Compound & System & Theory & Remark & r(F-Mg) at the TS, bond formed [angstrom] & r(P-O) at the TS, bond formed [angstrom] & Phosphorus-fluorine distance in the transition-state geometry, for the bond that breaks [angstrom] & Minimum possible magnitude of the TS imaginary frequency [cm^-1] \\
\hline
clean MgO(100) surface & ligand transfer O* + PF5 → O-PF4* + F*, which hands F to a top Mg atom (originally bonded to 5 O), in-plane supercell area: 1.41 nm2 & r2SCAN+rVV10 & the saddle covers only part of the step; the saddle may be that of another motion & 2.03 & 1.52 & 4.02 & 127 \\